With r²SCAN+rVV10, we obtain for initially clean TiN(100) after O-for-N substitution at 5.6 nm⁻² (0.71 nm² supercell) (remark: from a provisional projection) a mean ICOHP of the intact back bonds to N before the modification (surface Ti bonded to 2 O of the added atoms) of -3.60 eV and a mean ICOHP of the intact back bonds to N after the modification (surface Ti bonded to 2 O of the added atoms) of -3.86 eV.
With ωB97X-D3(BJ), we obtain for the transition state of the gas-phase reaction Ru(EtCp)(dmpd) + Si(NH2)4 → Ru(NHSi(NH2)3)(EtCp) + Hdmpd (singlet path; second reactant: a molecular model of an amino group; surface modeled: silicon nitride; Hdmpd: 2,4-dimethyl-1,3-pentadiene, dmpd: 2,4-dimethylpentadienyl) a magnitude of the imaginary frequency of 1351 cm-1 and a total Hirshfeld charge on the first reactant's atoms of 0.09 e.
With transition-state theory on rev-vdW-DF2//r²SCAN+rVV10, we obtain for (ethylcyclopentadienyl)(pyrrolyl)ruthenium adsorbed on amorphous MoO₃ with 4.1 × 10¹⁴ OH/cm² (model of Mo native oxide) (surface cell area 1.46 nm²) (remark: not checked against measurements; one patch of a glass that a learned potential made) a Arrhenius activation energy of molecular desorption (250 °C) of 1.22 eV, a log10 of the rate constant of molecular desorption in s⁻¹ (150 °C) of 3.7, a log10 of the rate constant of molecular desorption in s⁻¹ (250 °C) of 6.5, a log10 of the rate constant of molecular desorption in s⁻¹ (350 °C) of 8.4 and a log10 of the rate constant of molecular desorption in s⁻¹ (450 °C) of 9.7.
Calculations on a Zn atom (neighbours O at 1.86, 1.91 and 2.00 Å; nearest metal Ga at 2.82 Å; 1.96 Å from the defect) at an O vacancy (charge +1; the missing O was bonded to 2 In, 1 Ga and 1 Zn; nearest metals Ga at 1.5 Å, Zn at 2.0 Å, In at 2.1 Å, In at 2.6 Å and Zn at 3.3 Å) in amorphous InGaZnO4 (cooled at 3 K/ps) with HSE06 on r²SCAN geometries (remark: a learned potential made the glass; this form is never the stable one in HSE06) yield a net s spin on the atom (in its PAW sphere) of 0.024 electrons, a net p spin on the atom (in its PAW sphere) of 0.042 electrons and a net d spin on the atom (in its PAW sphere) of 0.012 electrons.
With B2GP-PLYP-D3(BJ)//ωB97X-D3(BJ), we obtain for the process e⁻ + LaCl₂(SH) → LaCl₂⁻ + SH (DEA, gas phase) (remark: not checked against measurements) a thermochemical threshold energy at 0 K of 2.67 eV.
With HSE06 ΔSCF on r²SCAN+rVV10 geometries, we obtain for a Cl atom (bonded to Al of the surface) of reacted TiCl4 (split into Cl3Ti (on Al and O) and Cl (on Al)) on bare a-Al₂O₃ (adsorbed at an areal density of 0.90/nm²) (remark: not checked against measurements; one small patch, and a learned potential made the glass; other products may be lower) a core-level Cl 2p3/2 binding-energy shift (relative to Cl bonded to Ti in gaseous TiCl4) of -1.83 eV.
Calculations on a lithium interstitial in hexagonal lanthanum oxide with DFT-HSE06 (remark: this charge state isn't settled) yield a distance from the Li atom to its nearest neighbour, O (charge -1) of 2.27 Å.
With rev-vdW-DF2//r²SCAN+rVV10, we obtain for the etch step F2(g) → F (on a further Si and a further Si) + F (on the site's own Si), with the surface's Si-Si parted (the first reaction of F2 near the Si-Si back bond of (*Si)2SiF2; once the site has reacted with 1 HF) on dimer-reconstructed Si(100)-(2×1) surface with each dimer atom capped by one H (1.18 nm² supercell) (remark: not checked against measurements) a reaction energy (from the separated reactants to the product) of -5.62 eV.
Calculations on an O atom (bonded to 4 Zn; 2.96 Å from the defect) at an O vacancy (charge +2; the missing O was bonded to 4 Zn; nearest metals Zn at 2.2 Å, Zn at 2.3 Å, Zn at 2.5 Å, Zn at 2.6 Å and Zn at 2.7 Å) in amorphous phase of In-Ga-Zn-O with 1:3:6 cation stoichiometry with DFT-r2SCAN (remark: such values missed their lab check; a learned potential made the glass) yield a quadrupole coupling C_Q of ¹⁷O of 3.29 MHz and a field-gradient asymmetry η of 0.84.
With DD-RSH-CAM, we obtain for B on Si's site in alpha-Si3N4 (P31c) (on the 6c site with 4 N neighbours at a mean 1.73 Å) (remark: this method missed its lab check on levels) an emission width at 300 K (electron capture at charge 0) of 0.75 eV.
With LDA on r²SCAN+rVV10 geometries, we obtain for a polar orthorhombic HfO₂(001) thin film (space group Pca2_1) with nickel-terminated NiSi₂(001) top and bottom electrodes shorted together (film thickness 8 cation planes, fluorite-structured NiSi₂ strained in-plane to match the film, atomically sharp interfaces, single-domain state, P measured from cubic fluorite) (remark: not checked against measurements; the electrode is strained by up to 6.7%) an out-of-plane electric field in the film (negative if it opposes the polarization) of 0.7 MV/cm.
Calculations on tetrakis(dimethylamido)hafnium adsorbed on a full inhibitor layer of (dimethylamino)trimethylsilane (bound by SiMe3(NMe2) + H* → SiC3H9* + C2H7N; 3.9 per nm²) on a-Ta₂O₅ (4.7 OH/nm²) (1.27 nm² surface unit cell, gas-phase pressure of 10 Pa) with transition-state theory on rev-vdW-DF2//r²SCAN+rVV10 (remark: not checked against measurements; one patch of a glass that a learned potential made; the slab has a lower form; with estimated vibrations) yield a log10 of the equilibrium fractional coverage by the intact molecule, ignoring reactions (250 °C) of -10.2.
Calculations on Ge (Fd-3m) doped with 1.56 at.% substitutional As (6.8×10²⁰ cm⁻³) (neutral dopants in a periodic supercell, undoped r2SCAN lattice parameters, without SOC, CBM taken at L) with HSE06 on r²SCAN geometries (remark: this method missed its lab check; the band edge that is followed isn't the host's outermost in this method) yield a calculated change in the band gap (undoped host with as many electrons in jellium) of -0.028 eV.
Calculations on gaseous SiHCl3 (name: trichlorosilane (TCS)) with ωB97M-V//ωB97X-D3(BJ) yield a change in the cation's energy on relaxing from the neutral's geometry of -0.53 eV.
Calculations on an O atom (bonded to 1 In, 1 Ga and 1 Zn; 3.52 Å from the defect) at an O vacancy holding one H (charge +1; as H on metal; the missing O was bonded to 2 In, 1 Ga and 1 Zn; nearest metals Ga at 1.8 Å, In at 2.1 Å, Zn at 2.5 Å, In at 2.5 Å and In at 3.6 Å) in amorphous In-Ga-Zn oxide (In:Ga:Zn = 2:3:1) with DFT-r2SCAN (remark: not checked against measurements; a learned potential made the glass; without the cell's charged background, about 0.2 eV higher per unit of positive charge; with the core hole its sign may differ) yield an initial-state O 1s binding-energy shift (relative to its element's mean in the defect-free film) of 0.25 eV and an initial-state O 1s binding-energy shift (relative to the same atom without the defect) of 0.09 eV.
Calculations on the vapor-phase ligand metathesis of SiHCl₃ with Zn(C₂H₅)₂ giving SiHCl₂CH₂CH₃ and Zn(C₂H₅)Cl with ωB97M-V//ωB97X-D3(BJ) (remark: not checked against measurements) yield a reaction enthalpy at 298 K of -91.7 kJ/mol, a Gibbs energy of reaction at 100 °C and 1 bar of -91.1 kJ/mol, a Gibbs energy of reaction at 200 °C and 1 bar of -91.0 kJ/mol, a Gibbs energy of reaction at 300 °C and 1 bar of -90.8 kJ/mol and a Gibbs energy of reaction at 400 °C and 1 bar of -90.7 kJ/mol.
Calculations on hexagonal Na₂CdSn (P6₃/mmc) (r2SCAN-optimized geometry) with PBEsol + Boltzmann transport with a constant mean free path (remark: not checked against measurements; its Fermi surface is small, so slight doping could change this greatly) yield a transverse orbital magnetoresistance Δρ/ρ (averaged over three axes, with field times mean free path at 100 T nm) of 4.9 %, a transverse orbital magnetoresistance Δρ/ρ (averaged over three axes, with field times mean free path at 1000 T nm) of 120 %, a longitudinal orbital magnetoresistance Δρ/ρ (averaged over three axes, with field times mean free path at 100 T nm) of 0.22 % and a longitudinal orbital magnetoresistance Δρ/ρ (averaged over three axes, with field times mean free path at 1000 T nm) of 3.3 %.
With HSE06 on r²SCAN geometries, we obtain for a Zn atom (bonded to 4 O; 3.63 Å from the defect) at interstitial H (charge -1; as a hydroxyl; nearest metals Zn at 2.4 Å, In at 2.7 Å, In at 2.8 Å, Ga at 2.8 Å and Ga at 3.0 Å) in amorphous In-Ga-Zn oxide (In:Ga:Zn = 1:3:2) (remark: such values missed their lab check; a learned potential made the glass; it may ionize in a larger cell; metals trap two of the electrons, and in HSE06 such forms are almost never as stable as charge +1) a quadrupole coupling C_Q of ⁶⁷Zn of 18.1 MHz.
With DFT-HSE06, we obtain for an O vacancy near the interface of nitrided SiO2 on the polar faces of 4H-SiC (0.9 Å into the amorphous SiO2 from interface 1, the Si face, (0001), of 4H-SiC against nitrided SiO2) (remark: one site in one model; this method missed its lab check) a transition level above valence band of 4H-SiC (+2/0) of 0.25 eV.
With DFT-r2SCAN, we obtain for an O atom (bonded to 1 In and 3 Zn; 3.88 Å from the defect) at interstitial H (charge +1; as a hydroxyl; nearest metals Ga at 2.3 Å, Ga at 2.5 Å, Zn at 2.7 Å, Ga at 3.3 Å and In at 3.3 Å) in amorphous phase of In-Ga-Zn-O with 2:1:2 cation stoichiometry (remark: such values missed their lab check; a learned potential made the glass; includes a lasting rearrangement of the glass) a quadrupole coupling C_Q of ¹⁷O of -1.67 MHz and a field-gradient asymmetry η of 0.59.
With PBEsol + defect scattering theory, we obtain for an aluminum monovacancy in cubic triniobium aluminide (Nb₃Al) (Pm3̄n) (remark: not checked against measurements; the lattice has imaginary phonons in one or more functionals; may not be converged with the cell's size; may depend on the cell's size) a residual resistivity in the dilute limit of 45.8 μΩ cm per at.%.
Calculations on Al substituting for Ru at the metastable form of the coincidence interface of RuAl(110) with O-terminated α-quartz SiO2(0001) (antisite defect on an Ru site 0.6 Å off the interface plane, 1 antisite per 1.26 nm², 10:6 surface-cell ratio, 0° in-plane rotation, SiO₂ under 1.1% and -1% strain) with DFT-r2SCAN (remark: not checked against measurements; an idealized interface, with no sites tried inside the SiO2; the partner has distorted; the clean interface may be only metastable; may not be fully relaxed; the host has moments that may be an artifact; the interface was relaxed in a higher electronic state) yield a segregation energy from a substitutional site in bulk RuAl (negative if bound) of -1.86 eV.
Calculations on the gas-phase formation of Nb(OOH)F₄ and HF from NbF₅ and H₂O₂ by protonolysis with ωB97M-V//ωB97X-D3(BJ) (remark: this method missed its lab check on transition metals' reaction enthalpies) yield a reaction enthalpy at 298 K of 11.0 kJ/mol, a Gibbs energy of reaction at 100 °C and 1 bar of 18.7 kJ/mol, a Gibbs energy of reaction at 200 °C and 1 bar of 20.5 kJ/mol, a Gibbs energy of reaction at 300 °C and 1 bar of 22.2 kJ/mol and a Gibbs energy of reaction at 400 °C and 1 bar of 23.8 kJ/mol.
Calculations on S bound to the Ru vacancy in cubic ruthenium monosilicide (RuSi) (Pm3̄m) with PBEsol on rescaled r²SCAN geometries (remark: not checked against measurements; the small cell strains the interstitial, raising its energy) yield a log10 of the vacancies per host atom needed to trap half of the S (100 °C) of -52.7, a log10 of the vacancies per host atom needed to trap half of the S (400 °C) of -29.6 and a log10 of the vacancies per host atom needed to trap half of the S (800 °C) of -18.8.
With DFT (LDA), we obtain for wurtzite Al0.75Sc0.25N with Zn on 2.08% of the cation sites and Hf on 2.08% of the cation sites (stress-free, one quasi-random Al34Sc12HfZnN48 cell) a longitudinal sound speed along c at open circuit of 8.71 km/s.
With DFT-PBEsol, we obtain for P randomly substituted for Si in cubic cobalt monosilicide (CoSi) (P2₁3) (defect-to-lattice-site ratio 12.0:100, corresponding to 24% of the silicon positions) a density of states at the Fermi level of 0.52 states/(eV atom).
Calculations on near-surface B diffusion into the Si-terminated TaSi₂(101̄2) slab (1.0 × 10¹⁴ B atoms/cm², from the preferred adsorption site to the preferred site up to 2.15 Å below the surface) with BEEF-vdW + harmonic transition-state theory on rescaled rev-vdW-DF2 geometries and vibrations (remark: not checked against measurements) yield a log10 of the rate constant in s⁻¹ (200 °C) of -0.7, a log10 of the rate constant in s⁻¹ (300 °C) of 1.7 and a log10 of the rate constant in s⁻¹ (400 °C) of 3.4.
Calculations on the reaction Si-O + H2O → Si-OH + H-O of one molecule with one Si-O bond in amorphous Al2SiO5 (at one 1.61 Å bond picked for a low transition state, with the attacked Si bonded to 4 O, and the leaving O to 1 Si and 1 Al at an angle of 122° to the bond) with r²SCAN+rVV10 (remark: not checked against measurements; a learned potential made the glass; other bonds change too; the search is unsure in glasses with a metal) yield an energy of the molecule beside the bond before it reacts (relative to the free gas and the empty glass) of -0.77 eV.
Calculations on a substrate-free HfO₂ film with a thickness of 7 cation layers, cut parallel to the (011) plane of the polar Pca21 crystal (polar axis: c, adsorbates: none) with one-shot HSE06 on r²SCAN+rVV10 orbitals and geometries (remark: not checked against measurements; includes the effect of the field from its faces' net charge; it may have no barrier to the lower form; only metastable) yield an excess energy per surface area (mean of both faces, relative to the crystal) of 1.756 J/m² and an energy relative to the bulk monoclinic (P21/c) phase of 653.5 meV per cation.
Calculations on HfO₂, tetragonal, S.G. P42/nmc, 18.8% of cation sites occupied by Ge (cell and ions relaxed to zero stress, single Hf₂₆Ge₆O₆₄ SQS cell) with DFT-HSE06 (remark: not checked against measurements; the tetragonal cell is distorted, and is tetragonal only on average) yield a shortest edge of the pseudocubic cell of 4.986 Å, a middle edge of the pseudocubic cell of 5.058 Å and a longest edge of the pseudocubic cell of 5.284 Å.
Calculations on silicon-site tungsten in 4H-silicon carbide (4H polytype, charge 0, spin 1, on the quasi-cubic site of Si, about C3v symmetry, nucleus: C with 3 Si at 1.87 to 1.88 Å and 1 W at 2.07 Å, 2.07 Å from the atom with the most spin) with DFT-HSE06 yield an isotropic ¹³C hyperfine coupling a of -15.5 MHz, an axial ¹³C hyperfine coupling b (A∥ = a + 2b) of -0.28 MHz, a net spin on the atom (in its Voronoi cell) of 0.052 electrons, a net s spin on the atom (in its PAW sphere) of -0.005 electrons and a net p spin on the atom (in its PAW sphere) of -0.012 electrons.
With B3LYP-D4/C-PCM, we obtain for the second transition state in the aqueous cleavage of the Ge-H bond of Ge(GeH3)(OH)2-H (a cluster model of germanium) by water (3 further explicit waters, in pure water, associative path; at this point: Ge-H breaks and H transfer) a Ge-H distance (bond to the leaving group) of 1.820 Å and a magnitude of the imaginary frequency of 1035 cm-1.